Computed values

Calculations on Y4IrTe2Se in P2/m with r2SCAN+rVV10 yield a shear modulus of elasticity of 36.5 GPa, an E-modulus of 92.9 GPa, a Poisson ratio (ν) of 0.27, a density of 6.82 g/cc, a bulk modulus of elasticity of 67.9 GPa and an AU of 0.73. Calculations on CmCuZnP2 in P3m1 with r²SCAN yield a Bader partial charge averaged over Cm sites of 1.58 e, an average Bader charge of Cu of 0.25 e, an average Bader charge of Zn of 0.65 e and an average Bader charge of P of -1.23 e. Calculations on MgCu4Au in F-43m with r²SCAN yield a nearest-neighbour Cu–Cu distance of 2.43 Å, a dNN(Cu–Au) of 2.85 Å and a dNN(Mg–Cu) of 2.85 Å. Calculations on Cs2Y2USe6 in C2/m with r2SCAN+rVV10 yield a heat of formation of -1.91 eV/atom.